Simulation summary

Q: What does AM05 give for Sr2CdO3 (I4/mmm) (at 16 GPa)?
A: The V/N is 14 Å³ per atom.

Q: What does HISS give for Zr2PdPt3Al2 (P3m1)?
A: The DOS near EF (about ±0.2 eV) is 0.392 states/eV per atom.